Crystal; Symmetry; System; Method; Remark; Energy of substitution [eV]
TiAuAl; #216; Sc substitutional on Ti (ScTi), on 1 of 8 sublattice sites; optB88-vdW; doubtful: it includes the strain energy of another functional's geometry; -0.34
NaAg3HfS4; #215; Mg substitutional on Na (MgNa), on 1 of 4 sublattice sites; GGA-PBEsol; -; 1.52